When trigonal Hf2ZrS4Te2 (P-3m1) is calculated with r2SCAN+rVV10, the density of states within about 0.2 eV of the Fermi level is 0.181 states/eV per atom.
When tetragonal Ti6CoPt (I4/mmm) (+1% biaxial strain in the (001) plane) is calculated with HSE06 (remark: doubtful: the average over energy may be far from the value at the Fermi level itself, and can even change the other way), the density of states within about 0.2 eV of the Fermi level is 0.843 states/eV per atom.
We ran HSE06 on orthorhombic YZrNO2 (I212121) (at 12 GPa) and found that its mean electron mass is 0.54 m_e.
We ran PBEsol on cubic TiIr2 (Fd-3m) and found that its density of states within about 0.2 eV of the Fermi level is 1.236 states/eV per atom, its shear modulus (Hill average) is 131.4 GPa, its Young's modulus (Hill average) is 339.7 GPa, its energy relative to the Cmmm structure is 427.0 meV/atom, its Poisson's ratio (Hill average) is 0.293 and its longitudinal speed of sound in a polycrystal is 5.396 km/s.
When trigonal Fe2Al2Si (P-3m1) is calculated with MACE-MPA-0 (machine-learned potential), the energy of formation is -0.35 eV/atom.
When BaAl2ZrO6 (R32) (on the lattice of BaAl2TiO6) is calculated with SCAN, the mean electron mass is 1.57 m_e.
When P (Pm-3m) is calculated with HSE06+D3(BJ), the density of states within about 0.2 eV of the Fermi level is 0.246 states/eV per atom and the mean Fermi velocity is 18.85 10⁵ m/s.
When rhombohedral MgHg6S7 (R3m) is calculated with HSE06, the energy of formation is -0.40 eV/atom.